First-principles data

| Crystal | Case | Method | Remark | log base 10 of the per-second reaction rate constant of the adsorbed species at 25 °C | log base 10 of the per-second reaction rate constant of the adsorbed species at 250 °C | log base 10 of the per-second reaction rate constant of the adsorbed species at 600 °C |
|---|---|---|---|---|---|---|
| α-cristobalite SiO2(101) with 4.9 single silanols per nm² | etch step (*O)3Si(CH3) + H2O(g) → (*O)2Si(CH3)(OH) + *OH (H2O breaking the Si-O back bond), 1.63 nm² cell | transition-state theory on rev-vdW-DF2//r2SCAN+rVV10 | r2SCAN+rVV10 missed its lab check on barriers | -19.5 | -5.9 | 1.4 |